surface-fluorinated monoclinic HfO2(001) bearing 7.6 bridging fluorine atoms per square nanometer, surface Hf atom (bonded to 4 O and 2 F, and to O of the adsorbate; 1.0 Å below the adsorbate-free surface's top heavy atom) beside intact adsorbed MeOH, coverage 0.95 per nm²; r2SCAN on r2SCAN+rVV10 geometries (remark: one of several forms of this termination; the surface is metastable, as it has a lower form); Bader charge on Hf in the ground state 2.67 e; Q_Bader of Hf (final state, incl. core-hole charge) 2.85 e